Q: What does r2SCAN give for Co2Cu2Al [#139] (remark: doubtful: it relaxed to a cell whose proportions differ from the given one's by over 8%)?
A: The lowest optical phonon at the zone centre (negative if imaginary) is 152.8 cm⁻¹.

Q: What does PBEsol give for Sc2SbSe [#187]?
A: The lowest optical phonon at the zone centre (negative if imaginary) is 134.1 cm⁻¹.

Task: estimate the MEAM (force field) result for Fe5Al6 [#71].
Answer: lowest optical phonon at the zone centre (negative if imaginary) 101.2 cm⁻¹

Q: What does PBEsol give for Cu4MnSe4 [#121]?
A: The lowest optical phonon at the zone centre (negative if imaginary) is 63.99 cm⁻¹.